Calculated properties

Crystal & Space group & Theory & Remark & Formation energy per atom [eV/atom] & measured \\
\hline
Cu2NiSiO4 & P2/m & DFT (r2SCAN) & - & -1.55 & - \\
CsBaSb (cesium barium antimonide) & P4/nmm & hybrid DFT (HSE06) & - & -0.89 & - \\
Rb$_{3}$ClBr$_{2}$ & P$\bar{3}$m1 & DFT (r2SCAN) & - & -2.13 & - \\
Pb2ZnS3 & C2/m & DFT (PBEsol) & - & -0.50 & - \\
NbCu$_{4}$ intermetallic & I4/m & DFT (r2SCAN) & - & 0.12 & - \\
In3Al3As4Sb2 & Cm & DFT (r2SCAN) & - & -0.38 & - \\
Al$_{4}$In$_{2}$Se$_{3}$S$_{3}$ & Cm & r2SCAN+D3(BJ) & - & -0.84 & - \\
V$_{6}$C$_{3}$N$_{2}$ & C2/m & DFT (r2SCAN) & - & -0.90 & - \\
Sc$_{2}$RuCo intermetallic & Fm$\bar{3}$m & vdW-DF-C09 & - & -0.50 & - \\
CuScOTe & P4/nmm & LAK & doubtful: it includes the strain energy of another functional's geometry & -1.80 & - \\
half-Heusler PtMgSb & - & DFT (PBEsol) & - & -0.70 & - \\
NaK$_{2}$Cl$_{3}$ (sodium potassium chloride) & I4/mmm & r2SCAN+D3(BJ) & - & -2.21 & - \\
BAl$_{4}$As$_{5}$ & I$\bar{4}$ & DFT (PBEsol) & - & -0.29 & - \\
Hg$_{5}$S$_{4}$Se & I$\bar{4}$ & DFT (r2SCAN) & - & -0.23 & - \\
Cs$_{3}$SO$_{4}$H & P$\bar{4}$3m & DFT (PBEsol) & - & -1.54 & - \\
Pb$_{2}$SiO$_{4}$ & I4/mmm & DFT (r2SCAN) & - & -1.80 & Pb2SiO4 (phase not stated): formation enthalpy = -1363.1 kJ/mol, or -2.0182 eV/atom (298 K) \\